DFT results

MgPt3O8 [R-3m] by r²SCAN+rVV10 -> energy of formation -0.87 eV per atom
Zr₂VAu intermetallic [P4/mmm] by r2SCAN -> energy of formation -0.30 eV per atom